perovskite-structured LaScO$_3$, film orientation: (001), biaxial strain: +2%, SG: P21/m by DFT-PBEsol (remark: not checked against measurements) → computed band gap E$_g$ 3.90 eV
Ti-substituted HfO$_2$ with the tetragonal P42/nmc structure and an Ti cation fraction of 6.25%, in-plane lattice fixed to the polar phase's (111) plane at +3% biaxial strain, most stable orientation of this phase, one Hf$_{30}$Ti$_2$O$_{64}$ special quasirandom structure by HSE06 on r2SCAN+rVV10 geometries (remark: not checked against measurements; the tetragonal cell is distorted, and is tetragonal only on average) → computed band gap E$_g$ (counting any defect levels) 4.96 eV
HfO$_2$ (polar orthorhombic, Pca2_1) co-doped with La on 6.25% and Sc on 6.25% of cation sites, with charge-compensating vacancies on 3.12% of the O sublattice, no applied stress, one quasirandom Hf$_{28}$La$_2$Sc$_2$O$_{62}$ supercell, single-domain homogeneous reversal, Pbcm-mediated, O crossing from one side of the cation planes to the other by HSE06 on r2SCAN+rVV10 geometries → computed band gap E$_g$ (at the transition state) 4.80 eV
NaCl-type Al$_{0.75}$Sc$_{0.25}$N with 2.08% Ca and 2.08% Hf substitution on the cation sublattice, zero external stress, random alloy modelled by one Al$_{34}$Sc$_{12}$HfCaN$_{48}$ SQS by DFT-PBEsol (remark: the same calculation in HSE06 missed its lab check) → computed band gap E$_g$ (counting any defect levels) 1.32 eV
layered hexagonal polymorph of Al$_{0.75}$Sc$_{0.25}$N (kept unbuckled) with zinc on 12.5% of the metal sites and 4.17% of the nitrogen sites vacant for charge balance, zero external stress, random alloy modelled by one Al$_{30}$Sc$_{12}$Zn$_6$N$_{46}$ SQS by DFT-r2SCAN (remark: the same calculation in HSE06 missed its lab check) → computed band gap E$_g$ (counting any defect levels) 0.50 eV
perovskite CaTiO3 with 2 Ga for Ti and 1 O vacancy in 8 formula units, lowest arrangement found, stress-free, space group Pm by HSE06 on r2SCAN+rVV10 geometries (remark: not checked against measurements) → computed band gap E$_g$ 3.96 eV
tetragonal (P42/nmc) HfO2 with La on 6.25% of the cation sites and Mo on 3.12% of the cation sites, stress-free, one quasi-random Hf29La2MoO64 cell by DFT-HSE06 (remark: not checked against measurements; the tetragonal cell is distorted, and is tetragonal only on average) → computed band gap E$_g$ (counting any defect levels) 4.07 eV
P42/nmc tetragonal HfO$_2$, Sc on 6.25% of cation sites, compensating O vacancies on 1.56% of O sites, in-plane lattice fixed to the polar phase's (111) plane at +2% biaxial strain, most stable orientation of this phase, one Hf$_{30}$Sc$_2$O$_{63}$ special quasirandom structure by HSE06 on r2SCAN+rVV10 geometries (remark: not checked against measurements; the tetragonal cell is distorted, and is tetragonal only on average) → computed band gap E$_g$ (counting any defect levels) 5.67 eV
tetragonal P42/nmc ZrO$_2$ co-doped with Ta on 3.12% of cation sites and N on 1.56% of anion sites, zero external stress, random alloy modelled by one Zr$_{31}$TaO$_{63}$N SQS by DFT-HSE06 (remark: not checked against measurements) → computed band gap E$_g$ (counting any defect levels) 5.15 eV
Ga/Ta-codoped Hf$_{0.5}$Zr$_{0.5}$O$_2$ in the antipolar Pbca phase, 6.25 cation% Ga and 6.25 cation% Ta, zero external stress, random alloy modelled by one Hf$_{14}$Zr$_{14}$Ga$_2$Ta$_2$O$_{64}$ SQS by HSE06 on r2SCAN+rVV10 geometries (remark: not checked against measurements) → computed band gap E$_g$ (counting any defect levels) 5.30 eV
the 180° domain wall on (010) in polar orthorhombic (Pca21) ZrO2, with the tetragonal pattern reversed and the polar layers in register, which is locally Pbca, strained across the polar axis by -3% along a and 0% along b by HSE06 on r2SCAN+rVV10 geometries (remark: not checked against measurements) → computed band gap E$_g$ (of a single domain, on the supercell's k-mesh) 5.57 eV, computed band gap E$_g$ (with the walls, on the supercell's k-mesh) 5.47 eV, valence-band offset relative to a single domain -0.01 eV, E$_c$ − E$_c$(single domain) -0.10 eV
polar orthorhombic (Pca21) Hf0.5Zr0.5O2 with Ti on 12.5% of the cation sites, stress-free, one quasi-random Hf14Zr14Ti4O64 cell by DFT-HSE06 (remark: not checked against measurements) → computed band gap E$_g$ (counting any defect levels) 4.74 eV
zinc blende Al0.67Sc0.33N with Zn on 4.17% of the cation sites and Ti on 4.17% of the cation sites, stress-free, one quasi-random Al28Sc16Ti2Zn2N48 cell by DFT-r2SCAN (remark: the same calculation in HSE06 missed its lab check) → computed band gap E$_g$ (counting any defect levels) 2.60 eV
monoclinic P21/c ZrO$_2$ with 3.12% cation-site Sr doping and 1.56% of O sites vacant for charge compensation, in-plane lattice fixed to the polar phase's (111) plane at +1% biaxial strain, most stable orientation of this phase, one Zr$_{31}$SrO$_{63}$ special quasirandom structure by HSE06 on r2SCAN+rVV10 geometries (remark: not checked against measurements) → computed band gap E$_g$ (counting any defect levels) 5.12 eV
monoclinic (P21/c) Hf0.5Zr0.5O2 with Lu on 6.25% of the cation sites and Ta on 6.25% of the cation sites, stress-free, one quasi-random Hf14Zr14Lu2Ta2O64 cell by DFT-PBEsol (remark: not checked against measurements) → computed band gap E$_g$ (counting any defect levels) 3.50 eV
wurtzite Al0.75Sc0.25N with Hf on 12.5% of the cation sites and compensating vacancies on 4.17% of the cation sites, stress-free, one quasi-random Al28Sc12Hf6N48 cell, uniform polarization reversal through the layered hexagonal structure by HSE06 on r2SCAN+rVV10 geometries → computed band gap E$_g$ (at the transition state) 3.11 eV
perovskite superlattice with SrTiO$_3$ and BaTiO$_3$ layered parallel to the (001) plane, 2 and 2 cation planes in turn, stress-free, space group Cm by DD-PBE0 on r2SCAN+rVV10 geometries (remark: not checked against measurements) → computed band gap E$_g$ 3.52 eV
zinc-blende-type AlN alloyed with Ga at a cation fraction of 50%, zero external stress, random alloy modelled by one Al$_{24}$Ga$_{24}$N$_{48}$ SQS by r2SCAN+rVV10 (remark: the same calculation in HSE06 missed its lab check) → computed band gap E$_g$ (counting any defect levels) 3.38 eV
perovskite CaTiO3 with 4 Zr for Ti in 8 formula units, one quasi-random cell, stress-free, space group P1 by DD-PBE0 on r2SCAN+rVV10 geometries (remark: not checked against measurements) → computed band gap E$_g$ 4.82 eV
perovskite superlattice with SrTiO$_3$ and CaZrO$_3$ layered parallel to the (111) plane, 3 and 1 cation planes in turn, stress-free, space group R3 by DD-PBE0 on r2SCAN+rVV10 geometries (remark: not checked against measurements) → computed band gap E$_g$ 4.22 eV
a parallel bilayer of SnSe2 on GaSe in AbbA BcA stacking, sites lettered from the bottom, anions in capitals, strained to a common lattice by rev-vdW-DF2 (remark: not checked against measurements) → computed band gap E$_g$ 0.50 eV
orthorhombic Hf$_{0.5}$Zr$_{0.5}$O$_2$ (space group Pbca, antipolar), in-plane lattice fixed to the polar phase's (001) plane at -3% biaxial strain, most stable orientation of this phase, one Hf$_{16}$Zr$_{16}$O$_{64}$ special quasirandom structure by r2SCAN+rVV10 (remark: not checked against measurements) → computed band gap E$_g$ 4.55 eV
BN monolayer on a polar single-layer CuInP$_2$Se$_6$ substrate, √7×√7/1×1 supercell, twist angle 19°, polar layer strained to match, its polarization pointing away from BN, which is on its Cu-free side by r2SCAN+rVV10 (remark: not checked against measurements) → computed band gap E$_g$ 1.14 eV
Ba-doped SrTiO$_3$ perovskite (7 Ba replacing Sr per 8 f.u.), one SQS supercell relaxed to zero stress, R3m symmetry by DD-PBE0 on r2SCAN+rVV10 geometries (remark: not checked against measurements) → computed band gap E$_g$ 3.80 eV
monoclinic P21/c Hf$_{0.5}$Zr$_{0.5}$O$_2$ with 12.5% cation-site Fe doping and 3.12% of O sites vacant for charge compensation, zero external stress, random alloy modelled by one Hf$_{14}$Zr$_{14}$Fe$_4$O$_{62}$ SQS by r2SCAN+rVV10 (remark: not checked against measurements) → computed band gap E$_g$ (counting any defect levels) 1.78 eV
Ce-substituted ZrO$_2$ with the tetragonal P42/nmc structure and an Ce cation fraction of 12.5%, in-plane lattice fixed to the polar phase's (001) plane at -2% biaxial strain, most stable orientation of this phase, one Zr$_{28}$Ce$_4$O$_{64}$ special quasirandom structure by HSE06 on r2SCAN+rVV10 geometries (remark: not checked against measurements) → computed band gap E$_g$ (counting any defect levels) 4.09 eV
lithium- and zirconium-codoped wurtzite GaN, with 2.08% and 4.17% of cation sites occupied, respectively, zero external stress, random alloy modelled by one Ga$_{45}$Zr$_2$LiN$_{48}$ SQS by DFT-PBEsol (remark: the same calculation in HSE06 missed its lab check) → computed band gap E$_g$ (counting any defect levels) 1.46 eV
Ti-substituted Hf$_{0.5}$Zr$_{0.5}$O$_2$ with the tetragonal P42/nmc structure and an Ti cation fraction of 6.25%, in-plane lattice fixed to the polar phase's (001) plane at -3% biaxial strain, most stable orientation of this phase, one Hf$_{15}$Zr$_{15}$Ti$_2$O$_{64}$ special quasirandom structure by HSE06 on r2SCAN+rVV10 geometries (remark: not checked against measurements) → computed band gap E$_g$ (counting any defect levels) 5.20 eV
the 180° domain wall on (31-40) in wurtzite SiC, an IDB* with a kink every 3½ cells, whose step moves those kinks, at -4% biaxial strain across the polar axis by HSE06 on r2SCAN+rVV10 geometries (remark: not checked against measurements; small changes of the gap are unreliable) → computed band gap E$_g$ (of a single domain, on the supercell's k-mesh) 2.69 eV, computed band gap E$_g$ (with the walls, on the supercell's k-mesh) 2.85 eV, valence-band offset relative to a single domain -0.05 eV, E$_c$ − E$_c$(single domain) 0.11 eV
layered hexagonal (held flat) AlN with Zn on 8.33% of the cation sites and Ta on 4.17% of the cation sites, stress-free, one quasi-random Al42Zn4Ta2N48 cell by HSE06 on r2SCAN+rVV10 geometries (remark: this method missed its lab check) → computed band gap E$_g$ (counting any defect levels) 2.94 eV
wurtzite Al$_{0.67}$Sc$_{0.33}$N with Mg on 18.8% of the cation sites and compensating vacancies on 6.25% of the N sites, zero external stress, random alloy modelled by one Al$_{23}$Sc$_{16}$Mg$_9$N$_{45}$ SQS by DFT-r2SCAN (remark: the same calculation in HSE06 missed its lab check) → computed band gap E$_g$ (counting any defect levels) 1.76 eV
antipolar orthorhombic (Pbca) HfO2 with Si on 6.25% of the cation sites, clamped to the polar phase's (111) plane at +1% biaxial strain, in its own lowest orientation, one quasi-random Hf30Si2O64 cell by HSE06 on r2SCAN+rVV10 geometries (remark: not checked against measurements) → computed band gap E$_g$ (counting any defect levels) 5.55 eV